Simulation summary

According to r2SCAN-D4/SMD//B3LYP-D4, the aqueous-phase reaction of H2O with Si(SiH<sub>3</sub>)<sub>2</sub>(OH)-SiH<sub>3</sub> (Si cluster model) that breaks the Si-Si bond (2 further explicit waters, in pure water, a second alternative to the lowest path found, direct path with no adduct) (remark: this method missed its lab check) has a Gibbs energy of activation at 25 °C taken as the largest increase from the reactants or any preceding minimum of 111.4 kJ mol⁻¹. According to DLPNO-CCSD(T)/CBS//B3LYP-D4 plus ωB97M-V/SMD solvation, the aqueous cleavage of the Si-H bond of Si(OSiH3)(SiH3)(OH)-H (a cluster model of silicon with oxygen) by HF (3 further explicit waters, etchant at 1 mol/L, an alternative to the lowest path found, associative path) (remark: this method missed its lab check) has a Gibbs energy of activation at 25 °C taken as the largest increase from the reactants or any preceding minimum of 78.5 kJ mol⁻¹. At the r2SCAN-D4/SMD//B3LYP-D4 level, H<sub>2</sub>SO<sub>4</sub>-mediated Si–N bond cleavage in the Si(NHSiH<sub>3</sub>)<sub>2</sub>F-NHSiH<sub>3</sub> cluster model of SiN_x in water (3 further explicit waters, etchant at 1 mol/L, its parts already together, a second alternative to the lowest path found, associative path) (remark: this method missed its lab check; rough, as a constrained structure stands in for a saddle; ωB97M-V's Si-N barriers are far below those from measured etch rates) shows a Gibbs energy of activation at 25 °C taken as the largest increase from the reactants or any preceding minimum of 38.1 kJ mol⁻¹. According to ωB97M-V/SMD//B3LYP-D4, the aqueous-phase reaction of F⁻ with SiHF<sub>2</sub>-SiH<sub>3</sub> (Si cluster model) that breaks the Si-Si bond (3 further explicit waters, etchant at 1 mol/L, an alternative to the lowest path found, associative path) (remark: this method missed its lab check) has a Gibbs energy of activation at 25 °C taken as the largest increase from the reactants or any preceding minimum of 75.6 kJ mol⁻¹. At the DLPNO-CCSD(T)/CBS//B3LYP-D4 plus ωB97M-V/SMD solvation level, the aqueous oxidation of the Si-H bond of Si(SiH3)2F-H (a cluster model of silicon) by H2O2 with HF (3 further explicit waters, etchant at 1 mol/L, its parts already together, an alternative to the lowest path found, multistep oxidation) (remark: this method missed its lab check) shows a Gibbs energy of activation at 25 °C taken as the largest increase from the reactants or any preceding minimum of 108.6 kJ mol⁻¹. According to r2SCAN-D4/SMD//B3LYP-D4, water-induced Ga–P bond scission in aqueous Ga(OH)<sub>2</sub>(H<sub>2</sub>O)-PH<sub>2</sub> (a molecular model of GaP) (1 further explicit water, in pure water, hydrolysis) (remark: this method missed its lab check; the metal has fewer neighbors than in many solids, so may react far more easily than its film; the metal may hold too few waters; ωB97M-V's barriers on metals are below measured ones) has a Gibbs energy of activation at 25 °C taken as the largest increase from the reactants or any preceding minimum of 56.1 kJ mol⁻¹ and a base-10 logarithm of the per-bond Eyring rate (s⁻¹) in neat water at 25 °C of 3.0. According to LC-ωPBE-D3(BJ)/SMD//B3LYP-D4, the aqueous scission of the zirconium–oxygen bond in Zr(OH)<sub>3</sub>-OZr(OH)<sub>3</sub> (a molecular model for ZrO<sub>2</sub>) by HF in the presence of H<sub>3</sub>O⁺ (3 further explicit waters, etchant at 1 mol/L, its parts already together, a path on which the metal first binds the new group) (remark: this method missed its lab check; the metal has fewer neighbors than in many solids, so may react far more easily than its film; the metal may hold too few waters; ωB97M-V's barriers on metals are below measured ones; forms with a further bridge, which can be much lower, were left out) has a Gibbs energy of activation at 25 °C taken as the largest increase from the reactants or any preceding minimum of 49.4 kJ mol⁻¹ and a base-10 logarithm of the per-bond Eyring rate in s⁻¹ at 25 °C and a pre-associated etchant concentration of 1 mol L⁻¹ of 4.1. At the ωB97M-V/SMD//B3LYP-D4 level, the aqueous cleavage of the Si-N bond of Si(SiH3)(NH2)2-NHSiH3 (a cluster model of silicon-rich nitride) by water (helped by H3PO4) (3 further explicit waters, etchant at 1 mol/L, a second alternative to the lowest path found, associative path) (remark: this method missed its lab check; ωB97M-V's Si-N barriers are far below those from measured etch rates) shows a Gibbs energy of activation at 25 °C taken as the largest increase from the reactants or any preceding minimum of 66.0 kJ mol⁻¹. At the PBE0-D3(BJ)/SMD//B3LYP-D4 level, aqueous Ge-Si scission with NH<sub>3</sub> as the etching species (GeH<sub>2</sub>(SiH<sub>3</sub>)-SiH<sub>3</sub> cluster for SiGe) (3 further explicit waters, etchant at 1 mol/L, direct path with no adduct) (remark: this method missed its lab check; ωB97M-V's barriers for Ge and SiGe are far above those from measured etch rates) shows a Gibbs energy of activation at 25 °C taken as the largest increase from the reactants or any preceding minimum of 168.6 kJ mol⁻¹ and a log10(k<sub>Eyring</sub>/s⁻¹) per bond at 25 °C with 1 mol/L etchant of -16.7. At the r2SCAN-D4/SMD//B3LYP-D4 level, HF<sub>2</sub>⁻-mediated Ge–Si bond scission in the SiGe model cluster Ge(OH)<sub>2</sub>F-SiH<sub>3</sub> in water (3 further explicit waters, etchant at 1 mol/L, associative path) (remark: this method missed its lab check; B3LYP-D4 and ωB97M-V disagree, so the saddle may be misplaced; ωB97M-V's barriers for Ge and SiGe are far above those from measured etch rates) shows a Gibbs energy of activation at 25 °C taken as the largest increase from the reactants or any preceding minimum of 145.0 kJ mol⁻¹ and a log10(k<sub>Eyring</sub>/s⁻¹) per bond at 25 °C with 1 mol/L etchant of -12.6. According to PBE0-D3(BJ)/SMD//B3LYP-D4, H<sub>3</sub>O⁺-mediated Si–O bond hydrolysis in Si(OSiH<sub>3</sub>)<sub>3</sub>–OH (SiO<sub>2</sub> cluster model) in aqueous solution (3 further explicit waters, etchant at 1 mol/L, associative path) (remark: this method missed its lab check; probably too high, as the hydronium must stay beside the bond) has a Gibbs energy of activation at 25 °C taken as the largest increase from the reactants or any preceding minimum of 81.4 kJ mol⁻¹ and a log10(k<sub>Eyring</sub>/s⁻¹) per bond at 25 °C with 1 mol/L etchant of -1.5. According to LC-ωPBE-D3(BJ)/SMD//B3LYP-D4, the aqueous cleavage of the Si-H bond of Si(AsH2)(SiH3)(OH)-H (a cluster model of silicon with arsenic) by OH⁻ (3 further explicit waters, etchant at 1 mol/L, an alternative to the lowest path found, associative path) (remark: this method missed its lab check) has a Gibbs energy of activation at 25 °C taken as the largest increase from the reactants or any preceding minimum of 61.0 kJ mol⁻¹.